{"formula": "Fe4 Mn1 Ni3", "sg": "C2", "xc": "PET-OMat-S (machine-learned potential)", "shear modulus (VRH average) [GPa]": 76.80, "aggregate Young's modulus Y (VRH) [GPa]": 159.9, "Poisson's ratio (Hill)": 0.041, "longitudinal wave speed c_L in a polycrystal [km s⁻¹]": 4.330, "v_t (polycrystal) [km s⁻¹]": 2.995, "Debye temperature derived from elastic moduli [K]": 435.9}
{"formula": "O6 Ru1 Ta1 Ti1", "sg": "P4₂nm", "xc": "PET-OMat-S (machine-learned potential)", "shear modulus (VRH average) [GPa]": 97.44, "aggregate Young's modulus Y (VRH) [GPa]": 253.1, "elastic tensor component C11 [GPa]": 286.0, "elastic tensor component C12 [GPa]": 189.2, "elastic tensor component C13 [GPa]": 151.0, "elastic tensor component C33 [GPa]": 334.4}
{"formula": "Al1 Ta3", "sg": "P4/mmm", "xc": "MACE-MPA-0 (machine-learned potential)", "shear modulus (VRH average) [GPa]": 63.87, "aggregate Young's modulus Y (VRH) [GPa]": 171.6, "elastic tensor component C11 [GPa]": 224.5, "elastic tensor component C12 [GPa]": 176.2, "elastic tensor component C13 [GPa]": 140.3, "elastic tensor component C33 [GPa]": 281.7}
{"formula": "Zn4HfGeO8", "sg": "C2/m", "xc": "SevenNet-l3i5+D3(BJ) (machine-learned potential)", "shear modulus (VRH average) [GPa]": 54.50, "aggregate Young's modulus Y (VRH) [GPa]": 146.4, "Poisson's ratio (Hill)": 0.344, "longitudinal wave speed c_L in a polycrystal [km s⁻¹]": 5.842, "v_t (polycrystal) [km s⁻¹]": 2.852, "Debye temperature derived from elastic moduli [K]": 424.5}
{"formula": "La1 Si1 Te3", "sg": "P3̄1m", "xc": "MACE-MPA-0+D3(BJ) (machine-learned potential)", "shear modulus (VRH average) [GPa]": 9.54, "aggregate Young's modulus Y (VRH) [GPa]": 24.49, "elastic tensor component C11 [GPa]": 50.18, "elastic tensor component C12 [GPa]": 14.89, "elastic tensor component C13 [GPa]": 9.11, "elastic tensor component C33 [GPa]": 20.68}
{"formula": "dry ice (CO₂)", "experimental value": "Young's modulus = 13.12 GPa (solid, 80 K)", "xc": "optB88-vdW", "shear modulus (VRH average) [GPa]": 7.20, "aggregate Young's modulus Y (VRH) [GPa]": 19.02, "elastic tensor component C11 [GPa]": 23.93, "elastic tensor component C12 [GPa]": 14.65, "elastic tensor component C44 [GPa]": 9.66}
{"formula": "Mg2 Pb1 Ti1", "sg": "P4/mmm", "xc": "MACE-MPA-0 (machine-learned potential)", "shear modulus (VRH average) [GPa]": 30.50, "aggregate Young's modulus Y (VRH) [GPa]": 77.05, "elastic tensor component C11 [GPa]": 87.44, "elastic tensor component C12 [GPa]": 48.54, "elastic tensor component C13 [GPa]": 37.10, "elastic tensor component C33 [GPa]": 72.72}
{"formula": "Mg3 S1 Se2 Te1 Zn1", "sg": "Amm2", "xc": "PET-OMAD-S (machine-learned potential)", "shear modulus (VRH average) [GPa]": 15.77, "aggregate Young's modulus Y (VRH) [GPa]": 42.54, "Poisson's ratio (Hill)": 0.348, "longitudinal wave speed c_L in a polycrystal [km s⁻¹]": 4.298, "v_t (polycrystal) [km s⁻¹]": 2.074, "Debye temperature derived from elastic moduli [K]": 234.9}
{"formula": "Cd1 Ge1 Li2 Se2 Te2", "sg": "Fmm2", "xc": "PET-OMAD-S (machine-learned potential)", "shear modulus (VRH average) [GPa]": 12.27, "aggregate Young's modulus Y (VRH) [GPa]": 32.62, "Poisson's ratio (Hill)": 0.329, "longitudinal wave speed c_L in a polycrystal [km s⁻¹]": 3.196, "v_t (polycrystal) [km s⁻¹]": 1.614, "Debye temperature derived from elastic moduli [K]": 179.7}
{"formula": "Bi1 I1 Sr2", "sg": "P4/mmm", "xc": "PET-OMat-S (machine-learned potential)", "shear modulus (VRH average) [GPa]": 13.62, "aggregate Young's modulus Y (VRH) [GPa]": 34.51, "elastic tensor component C11 [GPa]": 37.20, "elastic tensor component C12 [GPa]": 21.17, "elastic tensor component C13 [GPa]": 9.39, "elastic tensor component C33 [GPa]": 71.32}
{"formula": "Sc5Pt4Hg", "sg": "P4/mmm", "xc": "MACE-MPA-0 (machine-learned potential)", "shear modulus (VRH average) [GPa]": 37.90, "aggregate Young's modulus Y (VRH) [GPa]": 102.1, "elastic tensor component C11 [GPa]": 147.9, "elastic tensor component C12 [GPa]": 95.60, "elastic tensor component C13 [GPa]": 96.32, "elastic tensor component C33 [GPa]": 134.7}
{"formula": "Al4 Rh3 Ru1", "sg": "P4/mmm", "xc": "MACE-MPA-0 (machine-learned potential)", "shear modulus (VRH average) [GPa]": 127.1, "aggregate Young's modulus Y (VRH) [GPa]": 317.1, "elastic tensor component C11 [GPa]": 380.1, "elastic tensor component C12 [GPa]": 125.7, "elastic tensor component C13 [GPa]": 125.1, "elastic tensor component C33 [GPa]": 372.2}
{"formula": "NbCo4Ge3", "sg": "I4/mmm", "xc": "PET-OMat-S (machine-learned potential)", "shear modulus (VRH average) [GPa]": 39.25, "aggregate Young's modulus Y (VRH) [GPa]": 109.6, "elastic tensor component C11 [GPa]": 231.2, "elastic tensor component C12 [GPa]": 135.0, "elastic tensor component C13 [GPa]": 153.9, "elastic tensor component C33 [GPa]": 243.2}
{"formula": "Al1 As1 In2 N2", "sg": "Cm", "xc": "PET-MAD-S 1.6 (machine-learned potential)", "shear modulus (VRH average) [GPa]": 49.57, "aggregate Young's modulus Y (VRH) [GPa]": 129.5, "Poisson's ratio (Hill)": 0.307, "empirically estimated Vickers hardness [GPa]": 7.485, "longitudinal wave speed c_L in a polycrystal [km s⁻¹]": 5.477, "v_t (polycrystal) [km s⁻¹]": 2.892}
{"formula": "Ag3 V1", "sg": "P6₃/mmc", "xc": "SevenNet-0 (machine-learned potential)", "shear modulus (VRH average) [GPa]": 29.85, "aggregate Young's modulus Y (VRH) [GPa]": 81.80, "Poisson's ratio (Hill)": 0.370, "longitudinal wave speed c_L in a polycrystal [km s⁻¹]": 4.000, "v_t (polycrystal) [km s⁻¹]": 1.815, "Debye temperature derived from elastic moduli [K]": 236.2}
{"formula": "Al1 As5 B1 Ga3", "sg": "R3m", "xc": "PET-OMat-S (machine-learned potential)", "shear modulus (VRH average) [GPa]": 41.98, "aggregate Young's modulus Y (VRH) [GPa]": 104.4, "elastic tensor component C11 [GPa]": 123.3, "elastic tensor component C12 [GPa]": 40.42, "elastic tensor component C13 [GPa]": 32.29, "elastic tensor component C33 [GPa]": 154.1}
{"formula": "ordered MnIn₀.₅Al₀.₅", "sg": "P4/mmm", "xc": "MACE-MPA-0 (machine-learned potential)", "shear modulus (VRH average) [GPa]": 54.06, "aggregate Young's modulus Y (VRH) [GPa]": 139.3, "elastic tensor component C11 [GPa]": 147.6, "elastic tensor component C12 [GPa]": 74.92, "elastic tensor component C13 [GPa]": 96.84, "elastic tensor component C33 [GPa]": 164.3}
{"formula": "SrCaTeO5", "sg": "P1", "xc": "PET-OMat-S (machine-learned potential)", "shear modulus (VRH average) [GPa]": 23.74, "aggregate Young's modulus Y (VRH) [GPa]": 65.25, "Poisson's ratio (Hill)": 0.374, "longitudinal wave speed c_L in a polycrystal [km s⁻¹]": 5.260, "v_t (polycrystal) [km s⁻¹]": 2.360, "Debye temperature derived from elastic moduli [K]": 312.4}
{"formula": "Pb4 Se1 Sn2 Te5", "sg": "P3m1", "xc": "MACE-MPA-0 (machine-learned potential)", "shear modulus (VRH average) [GPa]": 18.83, "aggregate Young's modulus Y (VRH) [GPa]": 48.15, "elastic tensor component C11 [GPa]": 61.97, "elastic tensor component C12 [GPa]": 21.25, "elastic tensor component C13 [GPa]": 27.47, "elastic tensor component C33 [GPa]": 50.45}
{"formula": "As1 Fe1 P1", "sg": "P2/m", "xc": "PBEsol", "shear modulus (VRH average) [GPa]": 140.3, "aggregate Young's modulus Y (VRH) [GPa]": 333.5, "Poisson's ratio (Hill)": 0.188, "longitudinal wave speed c_L in a polycrystal [km s⁻¹]": 7.428, "v_t (polycrystal) [km s⁻¹]": 4.603}
{"formula": "Ag1 Ni2 Sc4 Zn1", "sg": "R3̄m", "xc": "SevenNet-0 (machine-learned potential)", "shear modulus (VRH average) [GPa]": 15.62, "aggregate Young's modulus Y (VRH) [GPa]": 43.99, "elastic tensor component C11 [GPa]": 101.0, "elastic tensor component C12 [GPa]": 68.54, "elastic tensor component C13 [GPa]": 67.74, "elastic tensor component C33 [GPa]": 104.7}
{"formula": "Ag1 As1 Cu2 S3 Se1", "sg": "Cm", "xc": "MACE-MPA-0 (machine-learned potential)", "shear modulus (VRH average) [GPa]": 17.57, "aggregate Young's modulus Y (VRH) [GPa]": 47.67, "Poisson's ratio (Hill)": 0.356, "longitudinal wave speed c_L in a polycrystal [km s⁻¹]": 4.033, "v_t (polycrystal) [km s⁻¹]": 1.905, "Debye temperature derived from elastic moduli [K]": 232.1}
{"formula": "As1 Au1 Te1", "sg": "C2/c", "xc": "PET-OMAD-S (machine-learned potential)", "remark": "doubtful: it relaxed to a cell whose proportions differ from the given one's by over 8%", "shear modulus (VRH average) [GPa]": 22.05, "aggregate Young's modulus Y (VRH) [GPa]": 55.94, "Poisson's ratio (Hill)": 0.269, "longitudinal wave speed c_L in a polycrystal [km s⁻¹]": 2.738, "v_t (polycrystal) [km s⁻¹]": 1.540, "Debye temperature derived from elastic moduli [K]": 177.4}
{"formula": "Cd1 Cu4 S6 Sn1", "sg": "P2/m", "xc": "PET-OMat-S (machine-learned potential)", "shear modulus (VRH average) [GPa]": 27.74, "aggregate Young's modulus Y (VRH) [GPa]": 73.96, "Poisson's ratio (Hill)": 0.333, "longitudinal wave speed c_L in a polycrystal [km s⁻¹]": 4.544, "v_t (polycrystal) [km s⁻¹]": 2.272, "Debye temperature derived from elastic moduli [K]": 292.5}